Computed values

At the HSE06 level, substitutional calcium on the aluminum site next to substitutional zirconium on the aluminum site in corundum (Al2O3) (charge -1, spin 1/2, about C3 symmetry, nucleus: Al with 6 O at 1.81 to 2.00 Å, 2.89 Å from the atom with the most spin, mean of 3 alike) (remark: the isotropic part lacks core polarization) shows a principal ²⁷Al hyperfine coupling of smallest magnitude of 5.59 MHz, an intermediate-magnitude principal value of the ²⁷Al hyperfine tensor of 5.77 MHz and a ²⁷Al principal hyperfine constant A_ii (largest in magnitude) of 7.24 MHz.